DFT results

C$_{14}$H$_9$F$_3$N$_4$O (P$\bar{1}$) / r2SCAN+rVV10 / formation energy -0.23 eV atom⁻¹